Relaxed structures from a DFT study of these cases:
- F on N's site with added H near the interface of Si3N4 on the polar faces of GaN
- F on N's site near the interface of Si3N4 on the polar faces of GaN

They can include metastable forms and reference structures, such as a clean host or a free molecule. Learned potentials proposed many of the starting structures, and made any amorphous part.

A periodic cell (FGa75H22N145Si50, charge +1), relaxed in r2SCAN:
293
Lattice="11.4786 0 0 -0.4415 11.4701 0 -0.2932 -0.2245 23.9293" pbc="T T T"
H 7.232 10.232 0.041
N 10.144 1.251 0.44
N 0.022 6.648 0.538
N 9.18 4.426 0.68
N 1.672 0.458 0.822
N 6.984 1.991 0.804
N 3.83 2.74 0.825
N 0.756 3.586 0.829
N 6.119 5.019 0.77
N 2.138 8.875 0.778
N 10.518 9.658 0.76
N 4.294 11.129 0.754
N 3.057 5.803 0.891
N 8.278 7.403 0.94
N 5.252 8.117 0.885
N 7.397 10.401 1.024
Ga 8.733 2.521 1.234
Ga 0.388 1.698 1.341
Ga 1.77 7.057 1.346
Ga 10.123 7.865 1.33
Ga 0.822 10.205 1.346
Ga 9.212 10.988 1.301
Ga 6.518 0.287 1.417
Ga 3.359 0.927 1.427
Ga 5.677 3.198 1.383
Ga 2.575 4.104 1.449
Ga 10.947 4.897 1.405
Ga 7.851 5.596 1.429
Ga 4.743 6.322 1.418
Ga 3.883 9.375 1.428
Ga 6.954 8.628 1.628
N 0.338 1.762 3.323
N 8.783 2.526 3.268
N 10.961 4.851 3.33
N 1.683 7.112 3.336
N 10.102 7.868 3.297
N 3.831 9.455 3.319
N 0.783 10.153 3.324
N 9.201 10.955 3.289
N 6.522 0.219 3.385
N 3.451 0.998 3.38
N 5.643 3.309 3.362
N 2.561 4.029 3.401
N 7.882 5.584 3.363
N 4.796 6.43 3.432
N 6.941 8.625 3.542
Ga 6.998 2.011 3.919
Ga 6.085 5.118 3.889
Ga 3.018 5.835 3.945
Ga 1.666 0.469 3.954
Ga 10.079 1.252 3.974
Ga 3.89 2.764 4.006
Ga 0.793 3.523 3.976
Ga 9.212 4.286 3.965
Ga -0.053 6.619 3.999
Ga 8.353 7.367 4.006
Ga 2.088 8.897 3.979
Ga 10.519 9.668 3.957
Ga 7.442 10.446 3.988
Ga 4.316 11.205 4.013
Ga 5.093 8.247 4.213
H 6.7 3.98 5.634
N 1.667 0.455 5.935
N 10.087 1.23 5.945
N 7.006 1.967 5.929
N 0.798 3.493 5.938
N 9.233 4.268 5.928
N 6.274 4.878 5.888
N 3.051 5.753 5.931
N 0.004 6.559 5.949
N 8.498 7.346 5.946
N 2.108 8.88 5.93
N 10.543 9.66 5.924
N 3.861 2.723 5.974
N 7.482 10.416 5.95
N 4.334 11.207 5.963
F 5.967 7.276 6.297
Ga 3.983 9.304 6.385
Ga 6.557 0.157 6.588
Ga 3.404 0.918 6.614
Ga 0.372 1.722 6.617
Ga 8.773 2.487 6.598
Ga 2.527 3.979 6.611
Ga 11.001 4.783 6.587
Ga 7.996 5.602 6.589
Ga 1.767 7.093 6.58
Ga 10.228 7.88 6.599
Ga 7.293 8.662 6.645
Ga 0.825 10.15 6.606
Ga 9.256 10.93 6.613
Ga 5.562 2.944 6.738
Ga 4.75 5.914 6.7
N 3.945 9.301 8.419
N 6.569 0.167 8.547
N 8.769 2.48 8.545
N 11.01 4.775 8.538
N 7.901 5.551 8.505
N 1.754 7.057 8.519
N 10.15 7.889 8.548
N 7.049 8.614 8.528
N 3.458 0.934 8.568
N 0.4 1.708 8.589
N 5.668 3.183 8.603
N 2.584 3.983 8.564
N 4.808 6.19 8.565
N 0.845 10.127 8.575
N 9.239 10.893 8.569
Ga 9.233 4.28 9.14
Ga -0.019 6.583 9.142
Ga 8.386 7.332 9.146
Ga 5.259 8.045 9.082
Ga 4.334 11.081 9.13
Ga 10.105 1.209 9.207
Ga 7.026 1.928 9.227
Ga 6.178 4.966 9.203
Ga 3.009 5.759 9.23
Ga 2.186 8.839 9.171
Ga 7.472 10.391 9.21
Ga 1.717 0.415 9.282
Ga 3.877 2.704 9.267
Ga 0.834 3.488 9.255
Ga 10.58 9.665 9.291
N 8.37 7.354 11.043
N 5.268 8.01 11.025
N 10.078 1.224 11.14
N 9.217 4.323 11.056
N 6.168 4.95 11.128
N -0.037 6.614 11.056
N 2.171 8.811 11.141
N 4.296 11.056 11.076
N 7.012 1.933 11.174
N 3.905 2.727 11.197
N 0.84 3.506 11.244
N 3.021 5.775 11.155
N 7.448 10.375 11.162
N 1.728 0.406 11.252
N 10.574 9.726 11.313
Ga 6.482 0.125 11.72
Ga 8.795 2.547 11.713
Ga 10.979 4.852 11.667
Ga 7.895 5.603 11.736
Ga 4.817 6.229 11.704
Ga 10.118 7.883 11.738
Ga 7.011 8.562 11.692
Ga 3.954 9.246 11.724
Ga 5.681 3.184 11.802
Ga 1.695 7.039 11.815
Ga 3.501 0.918 11.865
Ga 0.369 1.686 11.861
Ga 2.612 4.028 11.946
Ga 9.146 10.982 11.887
Ga 0.955 10.08 12
H 3.735 1.057 13.436
H 0.229 1.494 13.395
N 6.111 -0.012 13.549
N 8.963 2.943 13.556
N 10.809 5.192 13.592
N 8.098 5.767 13.641
N 5.032 6.09 13.595
N 10.012 7.812 13.628
N 6.995 8.27 13.579
N 1.416 7.122 13.732
N 4.077 8.667 13.719
N 2.96 4.272 13.805
N 9.044 -0.022 13.93
N 5.59 3.119 13.873
N 1.582 9.808 13.944
H -0.001 4.527 14.017
H 6.562 3.372 14.096
Si 9.166 4.564 14.094
Si 8.415 7.415 14.15
H 4.283 9.608 14.091
Si 5.51 7.599 14.191
Si -0.202 6.831 14.269
Si 4.566 4.643 14.361
H 0.462 2.649 14.462
Si 2.4 8.33 14.472
H 9.342 10.954 14.488
Si 5.624 1.318 14.591
Si 6.976 11.158 14.615
Si 8.855 1.702 14.714
N 0.562 3.393 15.157
Si 0.909 10.592 15.24
N 7.277 1.359 15.278
Si 2.184 3.901 15.275
N 1.538 0.799 15.498
N 10.684 10.639 15.667
N 3.381 2.736 15.848
N 9.213 4.317 15.758
N 4.671 0.457 15.904
N 10.113 1.828 15.909
N 5.706 7.643 15.899
N 8.48 7.858 15.852
N 6.601 10.165 15.925
N -0.377 6.786 16.014
N 4.72 4.833 16.086
Si 10.625 3.452 16.183
N 2.821 8.04 16.157
Si -0.085 0.798 16.278
Si 3.032 1.174 16.279
H 9.052 5.106 16.369
N 1.961 5.256 16.395
Si 7.049 8.581 16.443
Si 9.815 7.582 16.897
Si 4.388 7.925 16.895
N 1.301 10.02 16.882
Si 5.284 10.86 16.919
Si 4.548 3.342 16.984
H 6.439 2.068 17.067
Si 3.456 5.396 17.2
Si 0.509 5.75 17.157
Si -0.35 10.191 17.291
N 4.26 9.573 17.526
N 11.085 4.209 17.618
Si 2.523 9.165 17.597
N 5.709 2.364 17.72
H 6.816 6.044 17.838
N 2.598 1.355 17.924
N 10.312 8.914 17.936
N -0.131 0.309 17.998
N 9.402 6.434 18.088
N 4.071 6.701 18.098
N 6.865 0.12 18.169
N 3.503 4.006 18.195
N 7.094 8.764 18.153
H 2.052 0.615 18.339
H 8.752 2.14 18.637
N 0.61 6.749 18.589
Si 7.931 5.992 18.797
Si 2.671 2.738 18.93
Si 7.381 10.36 18.878
Si 5.927 1.277 19.149
N 9.651 2.205 19.11
Si 10.068 3.888 19.055
N 8.361 4.428 19.342
N 2.112 8.855 19.33
Si 10.37 0.684 19.41
Si 10.569 6.516 19.374
N 8.987 10.673 19.498
Si 10.117 9.299 19.639
Si 6.506 8.128 19.719
Si 4.281 6.283 19.823
N 4.981 -0.056 19.943
Si 1.61 7.274 19.94
N 1.296 3.035 19.958
N 3.808 2.315 20.12
N 10.93 4.983 20.08
N 5.433 4.909 20.166
N 7.501 6.864 20.249
N 2.57 5.866 20.271
N 9.9 7.777 20.318
N 4.897 7.93 20.271
N 6.644 9.759 20.315
N 6.402 2.479 20.372
Si 7.116 4.044 20.438
N 2.142 0.329 20.499
Si 1.13 4.662 20.609
N -0.023 9.894 20.595
Si 1.721 10.074 20.575
Si 3.776 0.753 20.782
Si 4.897 3.376 20.752
Si 4.783 9.744 20.796
Si 1.129 1.607 21.046
N 10.989 0.944 21.131
H -0.384 10.704 21.114
Si 8.692 7.381 21.471
H 0.169 8.245 21.518
N 0.707 7.379 21.561
N 3.14 9.891 21.667
Si 7.258 10.105 21.915
N 8.362 0.296 22.139
N 7.357 4.316 22.179
N 0.777 4.843 22.322
N 8.2 8.754 22.328
N 4.515 3.658 22.411
N 9.544 6.038 22.363
N 5.53 10.161 22.4
H 7.556 0.842 22.466
N 4.078 0.961 22.457
Si 9.8 1.272 22.484
N 1.671 2.314 22.531
N 10.116 3.047 22.515
H 5.49 6.148 22.561
Si -0.165 6.25 22.639
Si 8.966 4.411 22.829
Si 5.778 4.75 22.938
Si 4.051 10.851 22.937
Si 3.423 2.425 23.029
Si 0.377 3.365 23.033
H 1.882 8.631 23.685
H 10.136 9.412 23.669
H 5.045 7.939 23.797
H 7.911 7.381 23.864

A periodic cell (FGa75H22N145Si50, charge +1), relaxed in r2SCAN:
293
Lattice="11.4786 0 0 -0.4415 11.4701 0 -0.2932 -0.2245 23.9293" pbc="T T T"
H 7.221 10.238 0.034
N 10.139 1.241 0.439
N 0.01 6.637 0.542
N 9.168 4.415 0.683
N 1.662 0.447 0.823
N 6.977 1.977 0.791
N 3.82 2.728 0.824
N 0.746 3.579 0.831
N 6.101 4.998 0.765
N 2.122 8.864 0.779
N 10.505 9.645 0.761
N 4.285 11.116 0.753
N 3.051 5.793 0.9
N 5.229 8.093 0.886
N 8.257 7.378 0.954
N 7.388 10.394 1.019
Ga 8.722 2.507 1.232
Ga 0.382 1.691 1.342
Ga 1.762 7.045 1.348
Ga 10.106 7.85 1.321
Ga 0.81 10.196 1.347
Ga 9.203 10.98 1.296
Ga 6.508 0.28 1.418
Ga 3.352 0.915 1.425
Ga 5.669 3.18 1.39
Ga 10.934 4.886 1.41
Ga 7.819 5.56 1.437
Ga 4.74 6.293 1.449
Ga 3.868 9.361 1.426
Ga 2.567 4.093 1.454
Ga 6.926 8.624 1.606
N 0.336 1.759 3.323
N 8.78 2.511 3.26
N 10.948 4.848 3.34
N 1.669 7.106 3.342
N 10.066 7.857 3.302
N 3.817 9.435 3.318
N 0.766 10.145 3.328
N 9.193 10.946 3.289
N 6.518 0.203 3.381
N 3.445 0.977 3.376
N 5.634 3.265 3.354
N 2.553 4.018 3.403
N 7.845 5.541 3.368
N 4.803 6.38 3.447
N 6.902 8.623 3.53
Ga 6.998 1.997 3.935
Ga 8.276 7.344 3.9
Ga 10.503 9.659 3.949
Ga 1.663 0.466 3.953
Ga 10.078 1.247 3.97
Ga 3.881 2.744 4.012
Ga 0.788 3.521 3.982
Ga 9.194 4.266 3.967
Ga 6.069 5.032 4.006
Ga 3.012 5.823 3.954
Ga -0.065 6.62 3.99
Ga 2.074 8.893 3.982
Ga 7.433 10.436 3.981
Ga 4.313 11.187 4.011
Ga 5.056 8.202 4.211
H 9.426 6.779 5.703
N 1.692 0.482 5.934
N 10.112 1.24 5.94
N 7.036 1.922 5.915
N 0.803 3.519 5.944
N 9.223 4.261 5.93
N 6.115 4.88 5.948
N 3.027 5.782 5.936
N 8.504 7.192 5.885
N 2.079 8.886 5.935
N 10.55 9.697 5.929
N 7.513 10.395 5.946
N 3.891 2.729 5.968
N -0.047 6.589 5.965
N 4.342 11.178 5.959
F 6.087 7.403 6.286
Ga 3.966 9.284 6.385
Ga 6.556 0.159 6.587
Ga 3.452 0.95 6.606
Ga 0.392 1.743 6.618
Ga 8.77 2.474 6.582
Ga 5.678 3.121 6.588
Ga 2.562 3.987 6.6
Ga 10.986 4.78 6.606
Ga 7.833 5.438 6.59
Ga 1.767 7.094 6.582
Ga 0.859 10.202 6.615
Ga 9.263 10.968 6.624
Ga 4.759 6.015 6.669
Ga 10.408 8.018 6.749
Ga 7.389 8.678 6.683
N 3.951 9.309 8.42
N 6.583 0.162 8.545
N 8.777 2.483 8.535
N 5.687 3.2 8.539
N 11.011 4.783 8.55
N 7.896 5.547 8.505
N 1.747 7.072 8.521
N 7.095 8.618 8.542
N 3.471 0.942 8.56
N 0.411 1.721 8.59
N 2.596 3.999 8.556
N 4.809 6.24 8.556
N 10.165 7.91 8.611
N 0.85 10.141 8.583
N 9.255 10.906 8.578
Ga 9.229 4.278 9.142
Ga 5.272 8.062 9.086
Ga 4.344 11.091 9.123
Ga 10.114 1.23 9.211
Ga 7.014 1.948 9.193
Ga 3.917 2.721 9.219
Ga 6.155 4.968 9.187
Ga 3.023 5.776 9.218
Ga 0 6.572 9.175
Ga 8.388 7.31 9.163
Ga 2.195 8.85 9.178
Ga 7.489 10.408 9.225
Ga 1.737 0.436 9.282
Ga 0.855 3.498 9.254
Ga 10.595 9.709 9.342
N 5.281 8.027 11.028
N 10.086 1.232 11.144
N 9.22 4.327 11.057
N 6.167 4.96 11.119
N 3.027 5.787 11.148
N -0.031 6.618 11.076
N 8.379 7.354 11.053
N 2.178 8.819 11.146
N 4.303 11.064 11.071
N 7.014 1.941 11.154
N 3.916 2.74 11.167
N 0.848 3.514 11.242
N 7.46 10.383 11.171
N 1.738 0.415 11.252
N 10.582 9.738 11.34
Ga 6.488 0.138 11.713
Ga 8.792 2.551 11.708
Ga 10.982 4.85 11.675
Ga 7.893 5.602 11.738
Ga 4.823 6.24 11.699
Ga 7.021 8.57 11.7
Ga 3.964 9.259 11.727
Ga 3.514 0.937 11.848
Ga 5.684 3.192 11.787
Ga 1.706 7.044 11.824
Ga 10.124 7.888 11.751
Ga 0.378 1.696 11.861
Ga 2.625 4.034 11.932
Ga 9.15 10.997 11.907
Ga 0.971 10.093 12.012
H 3.756 1.082 13.422
H 0.238 1.501 13.395
N 6.115 -0.01 13.542
N 8.962 2.943 13.554
N 10.81 5.191 13.597
N 8.098 5.766 13.644
N 5.032 6.093 13.591
N 10.014 7.812 13.638
N 6.999 8.27 13.584
N 1.418 7.124 13.737
N 4.08 8.67 13.721
N 2.962 4.272 13.797
N 9.046 -0.021 13.934
N 5.591 3.122 13.864
N 1.588 9.811 13.948
H -0.001 4.525 14.023
H 6.562 3.373 14.088
Si 9.166 4.563 14.095
H 4.286 9.611 14.096
Si 8.416 7.413 14.155
Si 5.512 7.6 14.191
Si -0.2 6.83 14.274
Si 4.568 4.644 14.355
H 0.462 2.645 14.463
Si 2.404 8.332 14.476
H 9.341 10.955 14.496
Si 5.619 1.319 14.583
Si 6.974 11.161 14.614
Si 8.852 1.706 14.716
N 0.563 3.39 15.157
Si 0.908 10.59 15.244
N 7.273 1.36 15.276
Si 2.185 3.901 15.269
N 1.534 0.797 15.497
N 10.682 10.635 15.669
N 3.381 2.734 15.842
N 9.213 4.313 15.759
N 4.668 0.454 15.899
N 10.112 1.826 15.909
N 5.705 7.642 15.9
N 8.479 7.855 15.856
N 6.6 10.165 15.923
N -0.377 6.782 16.019
N 4.719 4.831 16.082
Si 10.627 3.449 16.184
N 2.821 8.038 16.159
Si -0.087 0.794 16.279
Si 3.03 1.173 16.274
H 9.05 5.102 16.372
N 1.959 5.254 16.392
Si 7.048 8.581 16.443
Si 9.813 7.578 16.901
Si 4.388 7.923 16.897
N 1.298 10.016 16.884
Si 5.282 10.859 16.918
Si 4.547 3.34 16.979
H 6.436 2.063 17.065
Si 3.455 5.394 17.196
Si 0.509 5.746 17.159
Si -0.353 10.187 17.293
N 4.258 9.572 17.527
N 11.084 4.205 17.62
Si 2.521 9.162 17.599
N 5.705 2.361 17.717
H 6.814 6.039 17.837
N 2.593 1.353 17.919
N 10.31 8.91 17.939
N -0.135 0.305 17.998
N 9.4 6.429 18.09
N 4.07 6.697 18.097
N 6.861 0.118 18.169
N 3.501 4.002 18.191
N 7.091 8.762 18.153
H 2.048 0.612 18.333
H 8.746 2.137 18.642
N 0.607 6.744 18.592
Si 7.928 5.987 18.797
Si 2.669 2.734 18.926
Si 7.377 10.357 18.879
Si 5.92 1.274 19.148
N 9.647 2.201 19.11
Si 10.064 3.884 19.056
N 8.357 4.423 19.343
N 2.109 8.85 19.331
Si 10.365 0.68 19.41
Si 10.566 6.511 19.377
N 8.983 10.668 19.499
Si 10.113 9.294 19.642
Si 6.502 8.124 19.718
Si 4.279 6.277 19.823
N 4.977 -0.064 19.943
Si 1.607 7.269 19.942
N 1.296 3.031 19.958
N 3.81 2.306 20.11
N 10.927 4.977 20.082
N 5.429 4.904 20.166
N 7.496 6.859 20.249
N 2.568 5.862 20.273
N 9.895 7.771 20.321
N 4.894 7.925 20.27
N 6.641 9.753 20.315
N 6.398 2.474 20.371
Si 7.111 4.039 20.438
N 2.138 0.324 20.497
Si 1.127 4.656 20.611
N -0.027 9.888 20.597
Si 1.717 10.069 20.575
Si 4.892 3.37 20.749
Si 3.772 0.746 20.78
Si 4.779 9.738 20.796
Si 1.125 1.601 21.045
N 10.984 0.939 21.13
H -0.388 10.699 21.115
Si 8.686 7.375 21.472
H 0.164 8.239 21.521
N 0.702 7.372 21.564
N 3.135 9.884 21.667
Si 7.253 10.098 21.915
N 8.357 0.288 22.139
N 7.348 4.311 22.18
N 0.772 4.836 22.324
N 8.193 8.746 22.331
N 4.502 3.65 22.406
N 9.537 6.031 22.366
N 5.526 10.155 22.399
H 7.553 0.833 22.473
N 4.071 0.954 22.456
Si 9.794 1.265 22.484
N 1.663 2.306 22.532
N 10.108 3.04 22.517
H 5.481 6.139 22.561
Si -0.172 6.242 22.64
Si 8.956 4.403 22.832
Si 5.765 4.74 22.937
Si 4.045 10.843 22.937
Si 3.415 2.417 23.03
Si 0.369 3.358 23.035
H 1.864 8.619 23.686
H 10.125 9.399 23.67
H 5.008 7.895 23.797
H 7.89 7.34 23.875

A periodic cell (FGa75H22N145Si50, charge +1), relaxed in r2SCAN:
293
Lattice="11.4786 0 0 -0.4415 11.4701 0 -0.2932 -0.2245 23.9293" pbc="T T T"
H 7.247 10.186 0.049
N 10.144 1.236 0.441
N 0.019 6.636 0.541
N 9.173 4.416 0.688
N 1.672 0.443 0.815
N 6.984 1.972 0.798
N 3.83 2.727 0.826
N 0.757 3.575 0.83
N 6.119 4.998 0.775
N 2.134 8.861 0.773
N 10.512 9.64 0.769
N 4.293 11.116 0.753
N 3.066 5.791 0.887
N 5.254 8.093 0.901
N 8.272 7.378 0.964
N 7.397 10.377 1.031
Ga 8.73 2.506 1.235
Ga 0.391 1.686 1.339
Ga 1.775 7.041 1.343
Ga 10.116 7.847 1.342
Ga 0.82 10.192 1.343
Ga 9.207 10.972 1.31
Ga 6.522 0.268 1.419
Ga 3.358 0.914 1.426
Ga 5.68 3.18 1.395
Ga 10.944 4.882 1.407
Ga 4.751 6.293 1.45
Ga 3.882 9.357 1.421
Ga 2.578 4.095 1.454
Ga 7.836 5.57 1.464
Ga 6.949 8.608 1.652
N 0.343 1.749 3.32
N 8.79 2.508 3.259
N 10.961 4.834 3.33
N 1.685 7.098 3.332
N 10.092 7.849 3.313
N 3.827 9.436 3.31
N 0.775 10.143 3.323
N 9.193 10.937 3.302
N 6.529 0.198 3.388
N 3.451 0.981 3.376
N 5.646 3.274 3.36
N 2.564 4.018 3.402
N 7.87 5.556 3.397
N 4.813 6.381 3.443
N 6.934 8.604 3.568
Ga 7.006 1.998 3.928
Ga 1.67 0.458 3.954
Ga 10.084 1.239 3.967
Ga 3.892 2.748 4.01
Ga 0.799 3.512 3.974
Ga 9.211 4.264 3.966
Ga 6.087 5.047 4.009
Ga 3.026 5.823 3.956
Ga -0.049 6.6 3.99
Ga 8.339 7.34 4.022
Ga 2.082 8.886 3.969
Ga 10.514 9.654 3.956
Ga 7.434 10.423 4.011
Ga 4.318 11.186 4.002
Ga 5.068 8.205 4.219
N 1.686 0.458 5.936
N 10.109 1.223 5.94
N 7.033 1.941 5.909
N 0.814 3.495 5.937
N 9.238 4.25 5.926
N 3.041 5.778 5.941
N 0.007 6.542 5.943
N 2.079 8.88 5.923
N 10.533 9.647 5.931
N 3.905 2.735 5.969
N 6.153 4.933 5.955
N 8.493 7.294 5.979
N 7.481 10.401 5.995
N 4.335 11.188 5.953
Ga 3.95 9.298 6.355
Ga 7.908 5.513 6.535
Ga 6.54 0.185 6.575
Ga 3.442 0.952 6.597
Ga 0.392 1.725 6.605
Ga 8.772 2.471 6.566
Ga 5.694 3.159 6.574
Ga 2.563 3.986 6.59
Ga 11 4.771 6.575
Ga 1.764 7.092 6.567
F 5.935 7.516 6.573
Ga 10.242 7.852 6.567
Ga 0.821 10.16 6.6
Ga 9.264 10.939 6.606
Ga 4.761 6.002 6.685
Ga 7.404 8.659 6.7
N 3.915 9.328 8.406
N 6.534 0.227 8.538
N 8.771 2.451 8.527
N 5.672 3.226 8.533
N 11.014 4.774 8.537
N 7.901 5.482 8.481
N 1.774 7.071 8.514
N 10.2 7.883 8.532
N 3.453 0.948 8.557
N 0.405 1.716 8.584
N 2.586 3.994 8.553
N 4.789 6.225 8.588
N 6.979 8.746 8.61
N 0.828 10.138 8.576
N 9.241 10.901 8.572
Ga 9.251 4.21 9.126
Ga 0.046 6.564 9.139
Ga 5.168 8.059 9.098
Ga 4.317 11.102 9.12
Ga 10.122 1.217 9.203
Ga 6.99 1.99 9.191
Ga 3.907 2.723 9.212
Ga 0.853 3.488 9.245
Ga 6.144 4.977 9.191
Ga 3.014 5.759 9.226
Ga 8.659 7.038 9.173
Ga 2.171 8.858 9.168
Ga 7.461 10.568 9.225
Ga 1.722 0.429 9.271
Ga 10.576 9.68 9.302
H 7.462 8.435 9.453
N 9.212 4.333 11.045
N 8.366 7.364 11.009
N 5.26 8.032 11.037
N 10.076 1.235 11.138
N 6.157 4.967 11.124
N -0.042 6.623 11.052
N 2.166 8.823 11.142
N 4.292 11.07 11.071
N 1.726 0.416 11.246
N 7.004 1.954 11.154
N 3.907 2.744 11.165
N 0.84 3.514 11.238
N 3.012 5.786 11.156
N 7.446 10.401 11.168
N 10.568 9.738 11.319
Ga 6.469 0.154 11.719
Ga 8.785 2.553 11.706
Ga 10.979 4.854 11.663
Ga 7.875 5.597 11.742
Ga 4.806 6.242 11.704
Ga 10.128 7.9 11.747
Ga 6.995 8.59 11.708
Ga 3.944 9.271 11.736
Ga 3.499 0.943 11.846
Ga 5.671 3.197 11.793
Ga 1.694 7.049 11.818
Ga 0.37 1.697 11.857
Ga 2.614 4.033 11.935
Ga 9.145 11.002 11.903
Ga 0.958 10.097 12.003
H 3.74 1.084 13.42
H 0.229 1.5 13.391
N 6.108 -0.002 13.547
N 8.959 2.949 13.549
N 10.807 5.196 13.587
N 8.098 5.772 13.635
N 5.026 6.096 13.594
N 10.008 7.815 13.627
N 6.995 8.267 13.574
N 1.411 7.129 13.732
N 4.073 8.677 13.723
N 2.957 4.275 13.799
N 9.042 -0.015 13.932
N 5.585 3.126 13.867
N 1.578 9.814 13.944
H -0.003 4.53 14.013
H 6.556 3.378 14.089
Si 9.167 4.567 14.09
H 4.278 9.615 14.104
Si 8.413 7.417 14.154
Si 5.503 7.603 14.192
Si -0.203 6.833 14.271
Si 4.561 4.646 14.358
H 0.458 2.65 14.461
Si 2.395 8.337 14.476
H 9.338 10.962 14.496
Si 5.614 1.327 14.59
Si 6.97 11.171 14.616
Si 8.85 1.713 14.714
N 0.557 3.398 15.151
Si 0.903 10.596 15.242
N 7.272 1.369 15.275
Si 2.181 3.904 15.271
N 1.531 0.803 15.496
N 10.678 10.641 15.667
N 3.377 2.738 15.842
N 9.21 4.321 15.752
N 4.665 0.459 15.901
N 10.109 1.832 15.906
N 5.703 7.649 15.897
N 8.475 7.86 15.851
N 6.597 10.17 15.92
N -0.383 6.787 16.013
N 4.715 4.835 16.083
Si 10.623 3.455 16.182
N 2.816 8.041 16.156
Si -0.091 0.8 16.28
Si 3.026 1.177 16.277
H 9.045 5.107 16.368
N 1.955 5.259 16.391
Si 7.046 8.587 16.445
Si 9.81 7.583 16.9
Si 4.383 7.927 16.896
N 1.295 10.02 16.881
Si 5.279 10.863 16.92
Si 4.543 3.344 16.982
H 6.436 2.071 17.068
Si 3.45 5.398 17.198
Si 0.505 5.751 17.158
Si -0.357 10.192 17.292
N 4.255 9.575 17.523
N 11.08 4.21 17.616
Si 2.517 9.166 17.599
N 5.703 2.366 17.717
H 6.813 6.044 17.838
N 2.591 1.357 17.92
N 10.306 8.915 17.937
N -0.137 0.311 17.997
N 9.397 6.434 18.087
N 4.068 6.701 18.096
N 6.86 0.122 18.167
N 3.496 4.006 18.19
N 7.09 8.768 18.152
H 2.05 0.615 18.339
N 0.604 6.75 18.588
H 8.738 2.141 18.661
Si 7.926 5.991 18.798
Si 2.669 2.737 18.93
Si 7.376 10.363 18.88
Si 5.919 1.279 19.15
N 9.648 2.206 19.11
Si 10.063 3.888 19.057
N 8.357 4.427 19.341
N 2.107 8.854 19.329
Si 10.366 0.685 19.414
Si 10.565 6.515 19.376
N 8.983 10.674 19.498
Si 10.111 9.298 19.642
Si 6.503 8.128 19.721
Si 4.279 6.281 19.824
N 4.977 -0.059 19.94
Si 1.606 7.273 19.941
N 1.294 3.034 19.958
N 3.812 2.31 20.112
N 10.928 4.981 20.079
N 5.428 4.907 20.163
N 7.497 6.863 20.249
N 2.567 5.865 20.269
N 9.893 7.775 20.319
N 4.894 7.929 20.268
N 6.642 9.758 20.315
N 6.4 2.478 20.37
Si 7.114 4.043 20.441
N 2.139 0.328 20.495
Si 1.126 4.659 20.612
N -0.027 9.892 20.593
Si 1.718 10.073 20.575
Si 3.773 0.749 20.781
Si 4.895 3.374 20.753
Si 4.779 9.741 20.797
Si 1.127 1.604 21.048
N 10.986 0.942 21.131
H -0.388 10.703 21.113
Si 8.688 7.379 21.476
H 0.164 8.24 21.519
N 0.701 7.374 21.56
N 3.136 9.888 21.664
Si 7.253 10.104 21.919
N 8.358 0.293 22.141
N 7.353 4.312 22.18
N 0.773 4.838 22.322
N 8.195 8.752 22.329
N 4.511 3.652 22.411
N 9.539 6.034 22.366
N 5.526 10.157 22.397
H 7.555 0.836 22.482
N 4.075 0.956 22.455
Si 9.797 1.265 22.491
N 1.67 2.31 22.53
N 10.112 3.041 22.521
H 5.489 6.138 22.568
Si -0.17 6.244 22.644
Si 8.959 4.405 22.838
Si 5.776 4.74 22.949
Si 4.048 10.846 22.939
Si 3.422 2.419 23.033
Si 0.375 3.359 23.036
H 1.875 8.617 23.68
H 10.123 9.393 23.679
H 5.053 7.9 23.813
H 7.897 7.339 23.886
